Task: estimate the a collision-limit estimate on r2SCAN-D4//PBE0-D3(BJ) result for the gas-phase reaction ReI5 → ReI4 + I (remark: not checked against measurements; a ground state's spin is unsure).
Answer: log10 of an upper bound on the high-pressure rate constant in s⁻¹ at 200 °C 1.8, log10 of an upper bound on the high-pressure rate constant in s⁻¹ at 300 °C 4.5 and log10 of an upper bound on the high-pressure rate constant in s⁻¹ at 400 °C 6.4